Relaxed structures from a DFT study of Mn on In's site at the In core of the 90° Shockley partial in InP (F-43m)

They can include metastable forms and reference structures, such as a clean host or a free molecule. Learned potentials proposed many of the starting structures, and made any amorphous part.

The defect in the dipole's cell (In287MnP288, net moment 4 μB), relaxed in r2SCAN:
576
Lattice="20.4103 -20.5032 0.021 22.9027 20.5032 -0.0398 0 0 16.707" pbc="T T T"
P 11.419 -10.669 0.022
P 21.134 -7.259 0.003
P 28.302 -7.265 0.004
In 8.954 -6.372 0.015
In 23.544 -6.398 0.002
In 30.701 -6.433 0.025
P 30.779 -3.865 0.011
P 37.693 -3.927 0
P 8.857 -3.816 0.015
P 23.688 -3.836 -0.003
In 3.971 -2.978 0.004
P 3.573 -0.434 0.037
In 8.207 0.418 0.04
P 36.88 2.937 -0.008
P 22.065 2.989 -0.011
P 15.006 3.106 -0.009
In 17.38 3.903 -0.005
In 24.481 3.863 -0.013
P 17.444 6.448 0.008
P 24.598 6.419 -0.005
P 31.883 6.359 0.039
In 19.833 7.284 -0.003
In 27.018 7.265 0
In 34.307 7.252 -0.007
P 12.652 9.786 -0.014
P 19.844 9.836 0.005
P 27.054 9.826 -0.006
In 15.043 10.629 0.034
In 22.239 10.696 -0.009
In 29.473 10.683 0.007
P 29.442 13.246 -0.015
P 22.186 13.255 -0.015
In 17.392 14.027 -0.003
In 24.591 14.108 -0.022
In 19.639 17.495 -0.033
In 31.864 3.78 0.113
P 15.006 13.178 0.09
In 14.57 0.586 0.188
In 33.182 -3.087 0.29
P 33.93 -0.615 0.902
In 12.088 0.599 1.466
P 36.004 -0.627 1.742
P 12.756 -3.721 1.93
In 12.675 -6.298 2.03
P 30.041 -0.498 2.009
In 25.369 0.445 1.989
In 40.859 0.45 2.031
P 11.431 3.036 2.019
In 6.761 3.899 2.034
In 13.792 3.945 2.05
In 9.071 7.281 2.031
In 23.228 17.514 2.046
P 22.857 20.062 2.03
P 17.631 -17.505 2.086
In 20.043 -16.645 2.09
P 19.916 -14.091 2.091
P 27.088 -14.059 2.066
In 15.032 -13.264 2.097
In 22.324 -13.239 2.089
P 15.037 -10.685 2.092
P 22.286 -10.682 2.088
P 29.45 -10.68 2.078
In 31.862 -9.902 2.088
In 10.216 -9.765 2.115
In 17.463 -9.815 2.092
In 24.686 -9.822 2.089
P 31.845 -7.363 2.094
P 24.718 -7.266 2.089
P 10.233 -7.179 2.102
P 17.512 -7.248 2.094
In 19.939 -6.397 2.091
In 27.118 -6.422 2.088
P 27.221 -3.863 2.079
P 5.225 -3.816 2.104
P 20.088 -3.836 2.093
In 36.512 -3.14 2.102
In 22.513 -2.965 2.08
In 29.618 -3.041 2.096
In 7.65 -2.919 2.139
In 15.285 -2.927 2.055
P 15.906 -0.442 2.125
P 22.925 -0.423 2.051
In 4.794 0.432 2.124
In 18.276 0.427 2.106
P 4.398 2.977 2.068
P 18.507 2.985 2.086
P 25.704 2.992 2.063
In 35.545 3.721 2.079
In 28.158 3.823 2.073
In 20.898 3.855 2.085
P 35.509 6.318 2.068
P 21.006 6.413 2.088
P 28.242 6.391 2.082
P 13.844 6.479 2.085
In 30.675 7.238 2.131
In 16.249 7.265 2.096
In 23.405 7.281 2.086
P 16.247 9.812 2.118
P 23.438 9.841 2.083
P 30.707 9.82 2.095
In 18.637 10.664 2.095
In 25.848 10.698 2.082
P 18.587 13.218 2.095
P 25.813 13.26 2.071
In 20.973 14.088 2.076
In 28.23 14.126 2.076
P 20.84 16.645 2.056
In 34.224 -6.539 2.224
P 7.247 -0.379 2.244
P 33.032 2.883 2.251
P 34.164 -4 2.411
In 32.345 0.416 2.65
P 12.321 -0.421 3.855
In 28.816 0.426 4.041
In 37.09 0.429 3.99
In 11.648 -2.885 4.088
P 26.426 -0.436 4.134
P 39.572 -0.434 4.051
In 1.138 0.435 4.144
P 14.925 2.975 4.123
P 36.854 2.972 4.148
P 7.881 3.103 4.141
In 39.295 3.841 4.128
In 10.271 3.94 4.114
P 10.26 6.481 4.122
P 24.438 16.649 4.14
In 19.639 17.528 4.132
P 21.232 -17.517 4.178
In 23.633 -16.659 4.181
P 16.28 -14.102 4.179
P 23.51 -14.105 4.178
In 25.906 -13.251 4.173
In 18.7 -13.24 4.178
P 11.422 -10.681 4.194
P 18.675 -10.679 4.178
P 25.855 -10.699 4.176
In 28.253 -9.874 4.172
In 13.835 -9.767 4.172
In 21.09 -9.825 4.177
P 21.134 -7.265 4.177
P 28.247 -7.331 4.177
P 13.861 -7.184 4.152
In 30.66 -6.597 4.189
In 16.312 -6.362 4.184
In 23.54 -6.401 4.175
In 9.032 -6.24 4.192
P 30.638 -4.072 4.168
P 37.704 -3.901 4.204
P 16.428 -3.801 4.192
P 23.677 -3.843 4.17
P 9.068 -3.634 4.196
In 3.939 -2.991 4.181
In 18.894 -2.963 4.181
In 26.082 -2.985 4.164
P 3.541 -0.448 4.163
P 19.357 -0.432 4.238
In 14.715 0.403 4.195
In 21.785 0.438 4.18
P 29.352 2.945 4.185
P 22.086 2.989 4.168
In 17.313 3.832 4.165
In 24.502 3.857 4.157
P 17.409 6.392 4.183
P 24.616 6.42 4.166
P 31.879 6.35 4.243
In 19.804 7.25 4.175
In 34.31 7.236 4.163
In 12.657 7.29 4.171
In 27.034 7.28 4.167
P 12.642 9.83 4.177
P 19.828 9.807 4.178
P 27.081 9.849 4.165
In 15.051 10.616 4.213
In 22.223 10.677 4.171
In 29.502 10.731 4.174
P 22.175 13.236 4.163
P 29.51 13.313 4.158
In 17.394 14.045 4.189
In 24.577 14.093 4.156
In 31.847 3.771 4.333
P 15.027 13.156 4.266
In 8.369 0.586 4.376
In 32.923 -3.124 4.49
P 32.245 -0.635 5.129
In 10.851 0.586 5.655
P 30.166 -0.633 5.95
P 36.123 -0.5 6.135
In 40.823 0.435 6.145
In 29.579 -3.128 6.241
P 11.438 3.035 6.176
In 13.827 3.859 6.227
In 28.123 3.853 6.247
P 13.837 6.416 6.24
In 9.071 7.274 6.224
P 25.802 13.241 6.242
In 20.972 14.095 6.248
In 28.217 14.102 6.238
P 20.833 16.655 6.224
In 23.222 17.523 6.225
P 22.854 20.075 6.189
P 17.605 -17.515 6.261
In 20.024 -16.658 6.266
P 19.905 -14.1 6.269
P 27.086 -14.068 6.275
In 15.074 -13.219 6.268
In 22.315 -13.249 6.268
P 15.054 -10.653 6.257
P 22.277 -10.69 6.268
P 29.451 -10.682 6.263
In 31.856 -9.881 6.293
In 10.218 -9.769 6.28
In 17.479 -9.805 6.267
In 24.678 -9.832 6.263
P 24.704 -7.277 6.266
P 31.844 -7.34 6.302
P 10.232 -7.183 6.276
P 17.524 -7.244 6.265
In 27.106 -6.451 6.267
In 19.949 -6.396 6.267
In 12.672 -6.3 6.264
P 27.185 -3.896 6.263
P 5.201 -3.848 6.259
P 20.094 -3.839 6.265
P 12.74 -3.717 6.27
In 22.518 -2.973 6.263
In 36.505 -3.049 6.276
In 7.613 -2.927 6.257
In 15.248 -2.914 6.306
P 6.989 -0.439 6.299
P 22.925 -0.432 6.281
In 4.625 0.425 6.287
In 18.117 0.434 6.312
In 25.337 0.459 6.256
P 4.387 2.982 6.255
P 18.483 2.98 6.258
P 25.683 3.002 6.258
In 20.888 3.84 6.252
In 35.639 3.845 6.278
In 6.762 3.886 6.257
P 21 6.402 6.261
P 28.231 6.413 6.264
P 35.559 6.404 6.253
In 16.232 7.247 6.273
In 23.402 7.266 6.253
In 30.662 7.264 6.307
P 16.242 9.797 6.299
P 23.433 9.827 6.256
P 30.702 9.837 6.27
In 18.634 10.649 6.267
In 25.844 10.681 6.252
P 18.593 13.201 6.267
In 34.235 -6.529 6.369
P 15.661 -0.379 6.413
P 33.219 2.94 6.431
P 34.189 -3.984 6.486
In 33.841 0.464 6.82
P 10.573 -0.442 8.029
In 29.117 0.434 8.194
In 37.361 0.404 8.169
In 28.278 -9.822 8.349
P 13.893 -7.226 8.331
In 26.095 -2.961 8.346
In 11.27 -2.908 8.261
P 39.748 -0.452 8.279
P 26.63 -0.432 8.265
P 36.88 2.937 8.346
P 7.947 2.974 8.317
P 22.061 2.987 8.349
P 29.388 2.975 8.313
P 15.003 3.108 8.337
In 10.308 3.89 8.278
In 24.479 3.862 8.344
In 39.295 3.855 8.323
P 10.26 6.437 8.304
P 24.596 6.418 8.349
In 12.664 7.239 8.334
In 34.307 7.251 8.346
P 12.65 9.784 8.344
P 27.052 9.824 8.348
In 22.236 10.694 8.345
P 29.44 13.243 8.336
P 22.183 13.252 8.338
In 24.587 14.104 8.331
P 24.454 16.661 8.312
In 19.638 17.495 8.321
P 21.225 -17.519 8.356
In 23.624 -16.658 8.361
P 16.282 -14.09 8.361
P 23.515 -14.099 8.358
In 18.703 -13.233 8.36
In 25.902 -13.209 8.352
P 11.419 -10.669 8.374
P 18.675 -10.672 8.359
P 25.875 -10.659 8.353
In 13.844 -9.796 8.353
In 21.09 -9.819 8.357
P 21.134 -7.259 8.359
P 28.302 -7.267 8.357
In 8.951 -6.373 8.366
In 16.329 -6.376 8.361
In 23.544 -6.398 8.356
In 30.702 -6.434 8.378
P 30.78 -3.867 8.364
P 37.692 -3.928 8.353
P 8.851 -3.818 8.358
P 16.465 -3.819 8.371
P 23.688 -3.837 8.353
In 3.963 -2.981 8.354
In 18.912 -2.976 8.361
P 3.539 -0.442 8.413
P 19.302 -0.437 8.388
In 1.113 0.429 8.353
In 8.188 0.399 8.366
In 21.72 0.441 8.352
In 17.378 3.901 8.354
P 17.442 6.446 8.36
P 31.883 6.358 8.392
In 19.831 7.283 8.351
In 27.016 7.263 8.354
P 19.842 9.834 8.358
In 15.042 10.627 8.387
In 29.471 10.681 8.36
P 15.005 13.176 8.442
In 17.391 14.026 8.351
In 14.552 0.596 8.534
In 31.864 3.779 8.466
In 33.182 -3.088 8.643
P 33.931 -0.615 9.255
In 12.072 0.6 9.803
P 36.004 -0.628 10.095
P 12.739 -3.715 10.288
In 25.368 0.445 10.349
P 17.629 -17.505 10.441
In 20.041 -16.646 10.446
P 19.915 -14.092 10.445
P 27.094 -14.075 10.425
In 22.322 -13.239 10.444
P 15.037 -10.685 10.447
P 22.286 -10.683 10.442
P 29.451 -10.683 10.432
In 31.862 -9.903 10.444
In 17.463 -9.816 10.449
In 24.686 -9.823 10.443
P 31.844 -7.364 10.448
P 24.719 -7.267 10.442
In 19.94 -6.398 10.449
In 27.119 -6.423 10.441
In 12.671 -6.293 10.386
P 27.223 -3.865 10.432
In 22.513 -2.967 10.438
In 29.619 -3.041 10.449
In 15.255 -2.873 10.435
P 30.045 -0.499 10.361
P 22.925 -0.426 10.421
In 40.852 0.45 10.392
P 4.408 2.977 10.424
P 11.449 3.04 10.366
P 18.492 2.986 10.447
P 25.702 2.991 10.419
In 35.545 3.721 10.433
In 28.157 3.822 10.428
In 6.78 3.879 10.384
In 13.827 3.92 10.436
In 20.885 3.85 10.442
P 35.509 6.318 10.422
P 21.001 6.409 10.442
P 28.241 6.39 10.436
P 13.848 6.461 10.441
In 9.073 7.278 10.385
In 16.247 7.265 10.449
In 23.4 7.278 10.439
P 23.435 9.838 10.436
P 30.705 9.818 10.449
In 18.636 10.663 10.448
In 25.845 10.695 10.434
P 18.586 13.217 10.448
P 25.81 13.257 10.423
In 20.972 14.087 10.43
In 28.227 14.121 10.427
P 20.839 16.644 10.411
In 23.227 17.512 10.401
P 22.848 20.059 10.399
In 15.031 -13.264 10.451
In 10.215 -9.767 10.467
P 10.232 -7.182 10.451
P 17.513 -7.25 10.457
P 5.219 -3.821 10.453
P 20.089 -3.839 10.456
In 36.512 -3.141 10.456
In 7.643 -2.932 10.481
In 4.788 0.432 10.478
In 18.163 0.436 10.5
In 30.675 7.237 10.485
P 16.246 9.812 10.47
In 34.224 -6.54 10.577
P 7.247 -0.39 10.586
P 15.752 -0.367 10.584
P 33.033 2.883 10.604
P 34.164 -4 10.764
In 32.348 0.416 11.004
P 12.389 -0.448 12.215
In 37.086 0.428 12.345
In 11.605 -2.893 12.441
P 39.567 -0.435 12.409
In 28.822 0.426 12.393
P 21.238 -17.517 12.532
In 23.638 -16.658 12.533
P 16.278 -14.103 12.532
P 23.511 -14.105 12.532
In 25.908 -13.254 12.525
In 18.699 -13.243 12.532
P 11.422 -10.681 12.547
P 18.676 -10.683 12.531
P 25.856 -10.702 12.529
In 28.253 -9.874 12.524
In 13.835 -9.764 12.525
In 21.09 -9.828 12.531
P 21.138 -7.27 12.53
P 28.248 -7.332 12.53
P 13.86 -7.181 12.504
In 30.66 -6.596 12.543
In 23.542 -6.403 12.527
In 9.028 -6.257 12.544
In 16.307 -6.346 12.538
P 30.639 -4.071 12.521
P 16.416 -3.786 12.548
P 23.681 -3.847 12.523
P 9.05 -3.652 12.542
In 3.944 -2.993 12.534
In 18.882 -2.956 12.535
In 26.085 -2.987 12.517
P 3.554 -0.448 12.525
P 26.435 -0.44 12.485
In 1.146 0.436 12.504
In 21.75 0.436 12.533
Mn 14.618 0.451 12.546
P 14.955 2.874 12.471
P 29.354 2.945 12.538
P 22.076 2.986 12.522
P 36.852 2.972 12.502
P 7.923 3.091 12.498
In 17.291 3.845 12.523
In 39.292 3.841 12.482
In 10.307 3.949 12.457
In 24.493 3.854 12.511
P 17.409 6.402 12.537
P 24.612 6.417 12.52
P 10.269 6.487 12.476
In 34.31 7.236 12.517
In 12.671 7.287 12.527
In 19.804 7.252 12.529
In 27.031 7.277 12.52
P 12.645 9.827 12.53
P 19.83 9.809 12.532
P 27.078 9.847 12.518
In 22.224 10.679 12.525
In 29.499 10.726 12.528
P 22.176 13.237 12.517
P 29.505 13.307 12.51
In 17.394 14.045 12.543
In 24.578 14.094 12.51
P 24.441 16.65 12.494
In 19.639 17.528 12.487
P 37.704 -3.901 12.558
P 19.315 -0.423 12.596
P 31.879 6.35 12.597
In 15.053 10.617 12.567
P 15.027 13.157 12.62
In 8.414 0.578 12.677
In 31.847 3.771 12.686
In 32.924 -3.125 12.844
P 32.248 -0.635 13.482
In 10.989 0.585 14.059
P 30.169 -0.633 14.304
P 36.121 -0.501 14.489
In 40.824 0.435 14.499
P 11.455 3.053 14.531
In 13.874 3.831 14.55
P 22.857 20.075 14.543
P 17.606 -17.515 14.613
In 20.026 -16.659 14.618
P 19.905 -14.102 14.622
P 27.094 -14.073 14.623
In 15.073 -13.219 14.621
In 22.314 -13.249 14.621
P 15.053 -10.654 14.609
P 22.278 -10.691 14.621
P 29.452 -10.68 14.616
In 31.858 -9.88 14.644
In 10.218 -9.77 14.634
In 17.479 -9.806 14.617
In 24.677 -9.831 14.614
P 24.705 -7.277 14.619
P 10.232 -7.185 14.631
P 17.526 -7.248 14.609
In 27.107 -6.451 14.62
In 19.95 -6.397 14.616
In 12.671 -6.297 14.615
P 27.187 -3.897 14.617
P 5.209 -3.841 14.615
P 20.097 -3.843 14.61
P 12.734 -3.716 14.612
In 29.58 -3.128 14.594
In 22.519 -2.975 14.612
In 36.505 -3.049 14.63
In 7.627 -2.938 14.615
In 15.227 -2.842 14.64
P 7.073 -0.428 14.637
P 22.932 -0.436 14.613
In 4.68 0.433 14.622
In 18.011 0.435 14.645
In 25.34 0.459 14.6
P 4.402 2.985 14.603
P 18.471 2.976 14.608
P 25.684 3.002 14.608
In 20.875 3.837 14.605
In 35.638 3.845 14.632
In 6.78 3.88 14.61
In 28.123 3.853 14.599
P 13.846 6.399 14.593
P 20.998 6.4 14.614
P 28.231 6.413 14.617
P 35.558 6.405 14.607
In 9.075 7.277 14.577
In 16.232 7.251 14.628
In 23.4 7.266 14.607
P 23.434 9.828 14.61
P 30.701 9.837 14.623
In 18.636 10.65 14.621
In 25.845 10.683 14.606
P 18.594 13.203 14.621
P 25.806 13.245 14.596
In 20.973 14.096 14.602
In 28.221 14.105 14.594
P 20.836 16.656 14.578
In 23.226 17.524 14.579
P 31.844 -7.338 14.655
In 34.235 -6.529 14.723
P 15.522 -0.3 14.677
In 30.662 7.264 14.661
P 16.243 9.8 14.654
P 34.188 -3.985 14.84
P 33.218 2.94 14.785
In 33.841 0.464 15.175
P 10.587 -0.445 16.4
In 29.117 0.434 16.547
In 37.36 0.405 16.522
In 11.281 -2.921 16.61
P 39.747 -0.452 16.63
P 26.63 -0.432 16.614
In 10.31 3.898 16.637
P 21.23 -17.52 16.705
In 23.628 -16.658 16.71
P 16.282 -14.09 16.714
P 23.517 -14.099 16.708
In 18.703 -13.233 16.713
In 25.902 -13.206 16.697
P 18.675 -10.673 16.71
P 25.875 -10.656 16.703
In 13.844 -9.796 16.705
In 21.09 -9.819 16.71
In 28.279 -9.821 16.701
P 13.894 -7.227 16.679
In 16.33 -6.375 16.697
P 16.468 -3.821 16.678
In 18.914 -2.972 16.7
In 26.095 -2.961 16.698
P 19.319 -0.436 16.672
In 1.136 0.429 16.694
In 21.731 0.442 16.674
P 7.948 2.986 16.681
P 29.388 2.975 16.666
In 39.296 3.855 16.676
P 10.263 6.443 16.657
In 12.668 7.242 16.676
P 24.461 16.666 16.666
